At the PBEsol on r2SCAN geometries level, dissolved Co in TaSi2 (P6222) (rich limits set by the pure elements or spontaneous vacancies, ignoring other compounds) (remark: the same calculation in r2SCAN missed its lab check) shows an activation energy for Si-vacancy-mediated diffusion at equilibrium under Ta-rich conditions, referenced to the most stable site of 2.46 eV and an equilibrium activation energy for diffusion by the Si vacancy mechanism, relative to its most stable site (Si-rich limit) of 4.25 eV.